Calculated properties

Formula  Space group  System  Theory  Remark  Result
H-covered Si0.5Ge0.5(100) surface (2×1, 1 H on each dimer atom)  -  etch step (*GeH)(*Si)2Si(OH) + H2O(g) + H2O(g) → (*GeH)(*Si)Si(OH)2 + *SiH + H2O(g) (H2O breaking the Si-Si back bond, with a second H2O as the proton's relay), attack on the 2.36 Å bond of Si, initial distances to O, Si, Si and Ge of 1.66, 2.35, 2.36 and 2.47 Å respectively, 1.22 nm² slab cell  transition-state theory on rev-vdW-DF2//r²SCAN+rVV10  r2SCAN+rVV10 missed its lab check on barriers; one random arrangement of the alloy  log10 of the forward rate constant (s⁻¹) at 25 °C, starting from the adsorbed reactant -11.8; log10 of the forward rate constant (s⁻¹) at 250 °C, starting from the adsorbed reactant -2.1; log10 of the forward rate constant (s⁻¹) at 600 °C, starting from the adsorbed reactant 3.0
amorphous oxide with a metal composition of In:Ga:Zn = 2:3:1  -  O atom (neighbours Ga at 1.89 Å (which has 3 O), Ga at 1.98 Å (5 O), Zn at 2.04 Å (4 O), Zn at 2.24 Å (5 O); 3.48 Å from the defect) at an O vacancy holding one H (charge 0; as H on metal; the missing O was bonded to 2 In, 1 Ga and 1 Zn; nearest metals In at 2.0 Å, Zn at 2.2 Å, Ga at 2.4 Å, In at 2.9 Å and Ga at 3.5 Å)  LAK on r²SCAN geometries  not checked against measurements; a learned potential made the glass; it may ionize in a larger cell; this form is never the stable one in HSE06  A_iso(¹⁷O) -69.0 MHz; principal value of A(¹⁷O) with the smallest magnitude -50.0 MHz; principal ¹⁷O hyperfine coupling constant of intermediate magnitude -50.0 MHz; principal ¹⁷O hyperfine coupling constant of largest magnitude -107 MHz
α-AlF3(01-12), six-coordinated site  -  reaction Al* + 3 F* + TMEDA(g) → Al vacancy + AlF3(TMEDA)(g) (TMEDA = tetramethylethylenediamine) at a top Al atom (originally bonded to 6 F), lateral cell area of 1.92 nm²  RPBE//r²SCAN+rVV10  not checked against measurements  net reaction energy per atom removed 2.00 eV
monoclinic HfO2  P21/c  In on Hf's site next to S on O's site, charge +3, on the O site with 4 Hf at 2.14 to 2.25 Å, atom: In with 6 O at 2.04 to 2.46 Å and 1 S at 2.59 Å, part of the defect  r2SCAN  -  net Bader charge on In in the ground state 1.90 e
zinc-blende ZnS  -  Cr_Zn center, ground-state structure at each charge state q  DD-r²SCAN  not checked against measurements  relaxation volume ΔV_rel of the +1 charge state, Fermi energy at the valence band edge 4.1 Å3; relaxation volume in charge state +1 with the Fermi level at the conduction band minimum 14.0 Å3; min. slope of formation energy vs. (001) biaxial tensile strain across orientational variants of the defect, q = +1, E_F = VBM -45 meV/%; maximum dE_f/dε over defect orientations for biaxial tensile strain in the (001) plane, q = +1, E_F at the VBM -2 meV/%; rate of change of the formation energy with uniaxial-stress tensile strain along [110], q = +1, Fermi energy at the valence band edge, lowest value over orientations -46 meV/%; max. dE_f/dε over orientations (uniaxial stress ∥ [110], tensile ε > 0, q = +1, E_F = E_VBM) -1 meV/%
a shorted capacitor of polar (Pca21) HfO2 (001) between Mo(110) electrodes  -  8 cation planes thick, bcc Mo strained to fit the film, abrupt single-domain model, polarization counted from cubic fluorite, with 1/2 O added for each outermost cation at its top interface, polarized toward the top interface  RPBE on r²SCAN+rVV10 geometries  not checked against measurements  through-thickness electric field in the film (positive along P, negative against it) -0.8 MV/cm
a free-standing (100) film of 8 cation layers cut from tetragonal (P42/nmc) Hf0.5Zr0.5O2  -  indexed on a 3.6 × 3.6 × 5.2 Å cell, Hf and Zr in alternate planes, with 1 × (3 O replaced by 2 N) on each face per 37 Å² cell  r²SCAN+rVV10  not checked against measurements; it may have no barrier to the lower form; only metastable  ⟨q_Bader⟩ of cations in cation layer 1 (numbered from the higher-E_vac side) 2.49 e; ⟨q_Bader⟩ of cations in cation layer 2 (numbered from the higher-E_vac side) 2.54 e; ⟨q_Bader⟩ of cations in cation layer 3 (numbered from the higher-E_vac side) 2.66 e; ⟨q_Bader⟩ of cations in cation layer 4 (numbered from the higher-E_vac side) 2.68 e; ⟨q_Bader⟩ of cations in cation layer 5 (numbered from the higher-E_vac side) 2.68 e; ⟨q_Bader⟩ of cations in cation layer 6 (numbered from the higher-E_vac side) 2.65 e
a-In-Zn-O (cation ratio In:Zn = 1:3)  -  O atom (bonded to 1 In and 3 Zn; 2.76 Å from the defect) at interstitial H (charge -1; as H on metal; nearest metals In at 1.8 Å, Zn at 2.5 Å, Zn at 2.6 Å, Zn at 2.7 Å and Zn at 3.2 Å)  r2SCAN  such values missed their lab check; a learned potential made the glass; usually not the lowest form at this charge  ¹⁷O quadrupole coupling constant (C_Q) 1.50 MHz; EFG asymmetry parameter η 0.50
zinc-blende GaP  F-43m  vacancy of Ga next to interstitial H, charge 0, spin 1, about C3v symmetry, nucleus: P with 1 H at 1.41 Å and 3 Ga at 2.36 Å, 3.94 Å from the atom with the most spin  PBEsol on HSE06 geometries  -  integrated spin magnetization in the atom's Voronoi volume 0.011 electrons
SiH2Cl2 adsorbate on the clean (0001) surface of rhenium  -  adsorbed as the whole molecule, 0.95 per square nanometre  vdW-DF2  the same calculation in r2SCAN+rVV10 missed its lab check; partly dissociated, with a bond stretched by over 18%; at best metastable, as a reacted form is lower in r2SCAN+rVV10  adsorption energy (negative if bound) -1.32 eV
interstitial oxygen in amorphous In2O3  -  at a site where it relaxes in charge state 0 to a peroxide ion, with O–In bonds of 2.12 and 2.20 Å on one O and 2.17 and 2.21 Å on the other  HSE06 (relaxed in HSE06)  a learned potential made the glass; not checked against measurements, and a related check on crystals missed; the RPA puts such levels lower in energy; one site in one model; includes a lasting rearrangement of the glass  (0/2−) charge transition level below the CBM 0.71 eV
extra H atom placed interstitially in amorphous In-Ga-Sn-Zn oxide with In:Ga:Sn:Zn = 2:1:1:2  -  defect charge -1, In–H bond of 1.75 Å, H to nearest O 2.54 Å  r2SCAN  a learned potential made the glass; this method's wavenumbers just missed their lab check  highest harmonic vibrational frequency of H 1672 cm-1
alpha-quartz SiO2  P3221  S_O–C_Si pair, charge +1, spin 1/2, about C1 symmetry, nucleus: O with 2 Si at 1.61 Å, 3.15 Å from the atom with the most spin  HSE06  -  principal component of A(¹⁷O) with the smallest absolute value -1.94 MHz; ¹⁷O principal hyperfine coupling constant (middle by magnitude) -1.95 MHz; ¹⁷O principal hyperfine coupling constant (largest in magnitude) -5.83 MHz; core-polarization contribution to the ¹⁷O isotropic hyperfine coupling constant 0.80 MHz
ZrB2  P6/mmm  K impurity, chemical potentials bounded by the elemental phases or spontaneous vacancy formation, competing compounds not considered  optB86b-vdW on r²SCAN geometries  the same calculation in r2SCAN missed its lab check; may not be converged with the cell's size; this route is in doubt  Zr-rich equilibrium activation enthalpy of diffusion via V_Zr, with its most stable site as the zero of energy 10.66 eV; B-rich equilibrium activation enthalpy of diffusion via V_Zr, with its most stable site as the zero of energy 7.50 eV
Cl diffusion in bulk Rh  -  -  r²SCAN+rVV10  the same calculation in r2SCAN missed its lab check  Q_d, including any defect formation 2.97 eV
GaSb  -  O_Sb center, M_tot = 1 μ_B at q = 0, M_tot = 0 μ_B at q = -1, metastable state at q = -1  HSE06  one charge is never the lowest (negative U)  offset ΔQ of the potential energy curve minima for charge states 0 and -1 5.11 amu^½ Å; largest shift in atomic position between the relaxed 0 and -1 charge states 0.50 Å
Al vacancy near the pseudomorphic Al0.5Ga0.5N/GaN(0001) interface  -  3.5 Å into the Al0.5Ga0.5N from interface 2, the N-face (000-1) of GaN against Al0.5Ga0.5N, site bonded to 4 N  TASK  one site in one model; the same calculation in HSE06 missed its lab check  0/-1 CTL relative to the GaN VBM 0.72 eV; -1/-2 CTL relative to the GaN VBM 1.17 eV; -2/-3 CTL relative to the GaN VBM 1.58 eV
bare Ti(0001) surface  -  C atom (in C6H12NSi2; bonded to 3 H and Si; C-Si 1.87 Å; one of 2 alike) of reacted SiMe3(NHSiMe3) (split into C6H12NSi2 (on Ti) and 7 × H (on Ti)), surface coverage 0.84 nm⁻²  PBEsol ΔSCF on r²SCAN+rVV10 geometries  not checked against measurements; other products may be lower; the hole is probably overscreened in this small cell; a charge-transfer final state, so the main line may lie higher  core-level C 1s binding-energy shift (relative to C bonded to 3 H and Si in gaseous SiMe3(NHSiMe3), after adding the adsorbate-free surface's work function) -0.71 eV
SiC  P63mc  B_Si at the C core of the vacancy-type Frank partial, 4H polytype, b = 1/4[0001], ξ along ⟨11-20⟩, faulted (0001) plane, lowest-energy core among those searched, 12.3 Å line length per defect  HSE06 on r²SCAN geometries  the same calculation in r2SCAN missed its lab check in Si  defect–dislocation binding energy at midgap E_F, q = 0 at the core and q = -1 in the bulk, positive for attraction 1.56 eV; binding energy to the dislocation in charge state 0 (positive = attractive) 2.98 eV; binding energy to the dislocation in charge state -1 (positive = attractive) 1.03 eV
one S atom on free-standing pristine graphene  -  -  transition-state theory on RPBE-D3(0) on r²SCAN+rVV10 geometries  not checked against measurements; bonds of the sheet break open; the atom probably desorbs more easily than it passes; rough, by a factor of ten or more; no tunnelling  log10 of the rate constant in s⁻¹ for crossing the barrier through the sheet from the landing site at 25 °C -138.5; log10 of the rate constant in s⁻¹ for crossing the barrier through the sheet from the landing site at 400 °C -54.6
gaseous Co(CO)(NO)  -  name: carbonyl(nitrosyl)cobalt  ωB97M-V//ωB97X-D3(BJ)  spin-contaminated  Co 4s contribution to the orbital from which the electron is removed in vertical ionisation 4 %
H interstitial in amorphous In-Ga-Zn-O (In:Ga:Zn = 1:2:1)  -  171-atom supercell, sample 6  HSE06 + transition-state theory with r²SCAN prefactors  a learned potential made the glass; the activation energy is too high, to judge by measurements  activation energy E_a for diffusion of the defect with charge +1 between 100 and 400 °C 0.84 eV; log10 of the diffusion pre-exponential factor D_0 in cm²/s, charge state +1, 100 to 400 °C -2.6
thermal ALD of HfN on Hf/N-terminated HfN(100) from Hf(N(CH3)2)4, then NH3, then H2  -  doses: 10 Pa for 2 s then 100 Pa for 10 s then 100 Pa for 10 s, with 5 s purges  a mean-field microkinetic model on optB88-vdW//rev-vdW-DF2 (worse than guessing on published processes)  this model missed its lab check; the model lacks some of a nitride's states, so a lack of growth may be false; growth from the precursor alone may be false; the model has no sink for the precursor's carbon, so any that stays limits growth; self-limited growth, off the film's composition, with solid C favoured  net Hf deposition per ALD cycle at 300 °C 0.99 atoms/nm²; net N deposition per ALD cycle at 300 °C 1.3 atoms/nm²
the gas-phase ligand exchange Nb(N(CH3)2)5 + Si2H6 → NbH(N(CH3)2)4 + CH3N(CH3)SiH2SiH3  -  -  r²SCAN-D4//ωB97X-D3(BJ)  not checked against measurements  enthalpy change of the reaction at 298 K 29.2 kJ/mol
Ru(0001) with 0.25 ML of O in hcp hollows, (2×2)  -  band of the C-C stretch of CH bonded to two C and Ru (mixed with the bend of CH bonded to two C and Ru; skeletal bend at Ru bonded to two C and 9 Ru; the 4th highest in wavenumber of 4 such; one mode per cell) at the reacting site after the step RuCp2 → Ru(C5H5)* + C5H5*, lateral cell size 1.0 nm²  rev-vdW-DF2  another conformer than in r2SCAN+rVV10; the product may have lower forms  bond length averaged over the stretching bonds 1.463 Å
aqueous hydrolysis intermediate for Si-Ge bond scission in the SiGe model cluster SiH2(GeH3)-GeH3 by H2O  -  4 further explicit waters, in pure water, direct path with no adduct; at this point: with the bond broken and a new group on the center  B3LYP-D4/C-PCM  -  Si–Ge(leaving group) distance 4.219 Å; d(Si–O) of the new bond 1.668 Å; bond angle between the newly attached and departing groups 46 °
CoSi2(111) (bare, Si-Co-Si termination)  -  Cl atom (bonded to Si and Co of the surface) of reacted PCl3 (split into P (on Co and Si), 2 × Cl (on Si) and Cl (on Co and Si)), surface coverage 0.91 nm⁻²  r²SCAN ΔSCF on r²SCAN+rVV10 geometries  its lab check passed, but had no case like this; other products may be lower  E_B(Cl 2p3/2) (E_F = 0, calibrated to one experimental line) 199.14 eV
AlN  -  Os_Al center, total spin moment of 2 μB in the -1 charge state and 3 μB in the -2 charge state  HISS  from an extrapolated curve; such barriers missed their lab check, and real ones can be far lower  nonradiative electron capture barrier in the Marcus approximation, charge state -1 before capture 0.01 eV
diamond(111), with one H on each top C atom, after adsorbing 4.6 H per nm²  -  removal of one surface atom as CH2(g), lateral cell area of 0.88 nm²  rev-vdW-DF2//r²SCAN+rVV10  not checked against measurements; a rebuilt layer, which a real surface needn't reach; an upper bound  energy of removal at the most favourable site found, using surface ligands where any are needed 5.75 eV
hydroxylated (0001) surface of α-Al2O3 at a bridging OH coverage of 15.3 nm⁻²  -  band of the O-H stretch of OH bonded to two Al (one mode per cell) at the reacting site after the step O-SiMe3* + AlMe3 → O-AlMe2* + SiMe4 (earlier: SiMe3(NMe2) binds at O-H and loses NMe2 as HNMe2), lateral cell size 1.4 nm²  rev-vdW-DF2  the product may have lower forms  bond length averaged over the stretching bonds 0.968 Å
Co diffusion along the bcc Nb Σ5[001](310) STGB  -  -  PBEsol  the same calculation in r2SCAN missed its lab check; metastable, as the host can rebuild around the defect  diffusion activation energy along [001], including any defect formation 0.13 eV; diffusion activation energy along [1-30], including any defect formation 0.13 eV; change in diffusion activation energy from bulk to boundary (direction of lowest activation energy) -2.12 eV; Q_gb − Q_v + E_seg (minimum over directions, E_seg < 0 for segregation) -2.29 eV
Al3Ni2  P-3m1  vacancy-assisted Os migration, replacing aluminum, with an aluminum-site vacancy as its partner  optB86b-vdW on r²SCAN geometries  not checked against measurements; the host rearranges differently round the pair and the lone vacancy; in the lowest pair an atom of Ni has filled the Al vacancy and left its own site empty  solute–vacancy binding energy (positive = attractive) 0.32 eV